Within r2SCAN on HSE06 geometries, Lu_Hf–Sn_Hf in m-HfO2 (charge 0, spin 1/2, about C1 symmetry, nucleus: O with 3 Hf at 2.05 to 2.13 Å, 2.76 Å from the atom with the most spin) is found to have a spin-up minus spin-down electron count in the atom's Voronoi cell of 0.029 electrons.
Within r2SCAN meta-GGA, diffusion of the interstitial C in bulk tetragonal MoSi2 (remark: this method missed its lab check) is found to have an E_m of 0.52 eV.